Simulation summary

When (2,4-dimethylpentadienyl)(ethylcyclopentadienyl)ruthenium adsorbed on a full inhibitor layer of acetylacetone (enol) (bound by Hacac → C5H7O2* + ½ H2; 2.7 per nm²) on clean Cu(111) (surface cell area 1.48 nm²) is calculated with rev-vdW-DF2//r2SCAN+rVV10 (remark: not checked against measurements), the non-dissociative adsorption energy (negative if bound) is -0.56 eV.
When the reaction [C6H6N]* + MoCl5 → Cl* + [C6H6N]MoCl4* at a full inhibitor layer of aniline (bound by aniline → C6H6N* + ½ H2; 3.3 per nm²) on clean Ru(10-10) (10 Pa gas pressure, 0.92 nm² cell) is calculated with transition-state theory on r2SCAN+rVV10 (remark: not checked against measurements; each molecule is taken to wait as the bound ion; its electronic state is in doubt; r2SCAN+rVV10's magnetism here may be an artefact; the adsorbed precursor is ionized, so this holds only at about one per cell; the product can fall back, so it assumes a further step that takes 1 s; with estimated vibrations), the log10(r_net / s⁻¹) per site at 250 °C, competing reactions neglected is -4.3, the log10(r_net / s⁻¹) per site at 400 °C, competing reactions neglected is -3.8 and the log10(r_net / s⁻¹) per site at 550 °C, competing reactions neglected is -4.3.
We ran r2SCAN+rVV10 on the reaction O-H* + Y(MeCp)3 → O-Y(MeCp)2* + MeCpH (Y(MeCp)3 = tris(methylcyclopentadienyl)yttrium) at a full inhibitor layer of (dimethylamino)trimethylsilane (bound by SiMe3(NMe2) + H* → SiC3H9* + C2H7N; 2.5 per nm²) on amorphous HfO2 surface bearing 6.7 OH groups per nm² (surface cell area 1.19 nm²) (remark: not checked against measurements; a surface atom is drawn up, over an unknown barrier; one patch of a glass that a learned potential made) and found that its ΔE_rxn (separated reactants → adsorbed products) is 1.07 eV and its reaction energy from the separated reactants to the separated products is 1.77 eV.
We ran transition-state theory on r2SCAN+rVV10 on the reaction [C4H7O2]* + MoCl5 → Cl* + [C4H7O2]MoCl4* at a full inhibitor layer of butanoic acid (bound by nPrCOOH → C4H7O2* + ½ H2; 5.6 per nm²), less one molecule per cell, on clean TiN (100) facet (10 Pa gas pressure, 1.78 nm² cell) (remark: not checked against measurements; from a constrained structure, not a true saddle; the adsorbed precursor is ionized, so this holds only at about one per cell; the top lies beyond the product, and no barrier on the way was located; with estimated vibrations) and found that its base-10 logarithm of the Arrhenius A factor for reaction from the adsorbed precursor state in s⁻¹ at 400 °C is 10.8.
When the reaction AlH3(NMe3) → AlH3* + NMe3 (AlH3(NMe3) = trihydrido(trimethylamine)aluminium) on amorphous SiO2 surface bearing 4.1 OH groups per nm² (surface cell area 1.45 nm²) is calculated with rev-vdW-DF2//r2SCAN+rVV10 (remark: r2SCAN+rVV10 missed its lab check on barriers; one patch of a glass that a learned potential made; the saddle may be that of another motion; the slab has a lower form), the activation energy from the adsorbed state is 0.90 eV and the ΔETS (vs. separated reactants) is -0.24 eV.
We ran transition-state theory on rev-vdW-DF2//r2SCAN+rVV10 on the reaction Ru(tmm)(CO)3 → C7H5O3Ru* + H* (by C-H scission; Ru(tmm)(CO)3 = tricarbonyl(trimethylenemethane)ruthenium) at a full inhibitor layer of butanal (bound by butanal → C4H7O* + ½ H2; 4.0 per nm²), less one molecule per cell, on clean W(110) (10 Pa gas pressure, 1.48 nm² cell) (remark: not checked against measurements; from a constrained structure, not a true saddle; no path to this product was searched; the inhibitors move aside, over an unknown barrier; the top may be a constrained point on the way into the layer; with estimated vibrations) and found that its log10(r_net / s⁻¹) per site at 150 °C, competing reactions neglected is -7.4, its log10(r_net / s⁻¹) per site at 250 °C, competing reactions neglected is -6.7 and its log10(r_net / s⁻¹) per site at 350 °C, competing reactions neglected is -6.1.